Computed values

La2MgO4 in Cmce, no. 64; DFT-HSE06; volume: 13.7 Å³ per atom
RhYZn4 in F-43m, no. 216; DFT (LDA); volume: 14.5 Å³ per atom
Ga3Pd2Sc6Sn in I4mm, no. 107; DFT-PBEsol; volume: 18.6 Å³ per atom
GaNiSc2 in P4/mmm, no. 123; DFT-r2SCAN; volume: 17.1 Å³ per atom
Pt3Sr2Zn6 in P-62m, no. 189; DFT-PBEsol; volume: 19.2 Å³ per atom
ordered ZrSe0.25S0.75 in I4mm, no. 107; DFT-r2SCAN; volume: 18.7 Å³ per atom
AlNi2 in Pnma, no. 62; DFT-r2SCAN; volume: 11.2 Å³ per atom
ordered BeZn2Te0.5Se2.5 in Cm, no. 8; DFT-r2SCAN; volume: 21.9 Å³ per atom
Al5Ni2Zr in I4/mmm, no. 139; PET-MAD-S 1.6 (machine-learned potential); volume: 14.4 Å³ per atom
AgSbSn in F-43m, no. 216; optB88-vdW; volume: 27.4 Å³ per atom
BaBiSbO4 in C2/m; MACE-MPA-0+D3(BJ) (machine-learned potential); volume: 21.0 Å³ per atom
tetragonal Br3CsSn; DFT-HSE06; volume: 39.8 Å³ per atom